Calculated properties

crystal & case & method & remark & shortest bond length Ta-N [Å] & longest bond length Ta-N [Å] & bond length Ta-H [Å] & bond length Ta-C (to the adsorbate) [Å] \\
\hline
bare cubic TaN(100), distorted & surface Ta atom (bonded to 5 N and H, and to C of the adsorbate; 0.7 Å below the adsorbate-free surface's top heavy atom) beside intact adsorbed Pt(MeCp)Me3, coverage 0.65 per nm² & r2SCAN+rVV10 & the thin slab distorts; the surface is metastable, as it has a lower form; partly dissociated, with a bond stretched by over 18% & 2.16 & 2.28 & 2.26 & 2.77 \\